{"compound": "ZrN", "space_group": "Fm3̄m, cubic", "system": "(111) cleavage, cleaved between atomic layers 1.32 Å apart, one surface N-terminated and the other Zr-terminated", "method": "r2SCAN", "surface broken bond density D_b [per nm²]": 32.9, "elastic stiffness C′_33 (x′_3 along the plane normal) [GPa]": 431}
{"compound": "ZrO₂", "space_group": "P4₂/nmc, tetragonal", "system": "(001) cleavage, tetragonal structure, cut between atomic planes 0.56 Å apart, O-terminated on both sides", "method": "r2SCAN", "surface broken bond density D_b [per nm²]": 30.8, "elastic stiffness C′_33 (x′_3 along the plane normal) [GPa]": 298}